Calculated properties

At the ωB97M-V/SMD//B3LYP-D4 level, the second intermediate in the aqueous cleavage of the Ge-N bond of GeF3-NHGe(OH)3 (a cluster model of the oxidised surface of a nitride of Ge) by HCl (3 further explicit waters, etchant at 1 mol/L, its parts already together, associative path; at this point: adduct) shows a Wiberg bond index of the Ge–N bond to the leaving group of 0.61, an IAO-derived charge of the germanium center of 1.69 e, a leaving-nitrogen IAO charge of -0.89 e and a Wiberg bond index of the newly formed Ge–Cl bond of 0.87.